{"compound": "MnLaSiN", "space_group": "P4/nmm", "system": "FM", "method": "DFT (r2SCAN)", "calculated band gap [eV]": 0.00}
{"compound": "carbon disulphide", "space_group": "Pbcn", "system": "at a pressure of 0.5 GPa", "method": "DFT (LDA)", "calculated band gap [eV]": 2.74}
{"compound": "Pb2SnSiSb4", "space_group": "I-4", "method": "HSE12", "calculated band gap [eV]": 0.00}
{"compound": "CuAlPt2W2", "space_group": "P2_1/m", "system": "(001)-plane biaxial strain: -3%, cell clamped out of plane", "method": "DFT (PBEsol)", "calculated band gap [eV]": 0.00}
{"compound": "AgNCO", "space_group": "Pm", "method": "sX-LDA", "calculated band gap [eV]": 3.24}
{"compound": "rhombohedral Al4C3", "space_group": "R-3m", "system": "+2.25% shear strain between [0001] and [11-20]", "method": "DFT (LDA)", "calculated band gap [eV]": 1.25, "experiment": "unstrained Al4C3 (R-3m): band gap 3.0 eV (approximate value)"}
{"compound": "FeTi2S4", "space_group": "Fd-3m", "method": "DFT (r2SCAN)", "calculated band gap [eV]": 0.00}
{"compound": "Ni4PdMn3", "space_group": "I4/mmm", "method": "DFT (PBEsol)", "calculated band gap [eV]": 0.00}
{"compound": "HgP2", "space_group": "R3m", "method": "hybrid DFT (HSE06)", "calculated band gap [eV]": 0.74}
{"compound": "Co2PtCuO4", "space_group": "P2/c", "system": "at a pressure of 4 GPa", "method": "DFT (PBEsol)", "calculated band gap [eV]": 0.00}
{"compound": "Bi2Sr2BaO6", "space_group": "I4/mmm", "method": "GW (G₀W₀@r2SCAN)", "calculated band gap [eV]": 1.33}
{"compound": "CaIrO3-type Ga2O3", "space_group": "Cmcm", "method": "evGW0@r2SCAN", "calculated band gap [eV]": 3.51, "experiment": "Ga2O3 (β, C2/m): band gap 4.7 eV (approximate)"}
{"compound": "Co5Ca", "space_group": "P6/mmm", "system": "[11-20]–[1-100] shear strain: +2.4%", "method": "DFT (PBEsol)", "calculated band gap [eV]": 0.00}
{"compound": "CsMg4SbAs2", "space_group": "P4/mmm", "system": "+2% biaxial strain in the (100) plane, other dimensions held", "method": "rSCAN", "calculated band gap [eV]": 1.34}
{"compound": "C28H30O2S2", "space_group": "P-1", "method": "TASK", "calculated band gap [eV]": 0.96}
{"compound": "Ti2MgHfSb2", "space_group": "I4mm", "method": "hybrid DFT (HSE06)", "calculated band gap [eV]": 0.00}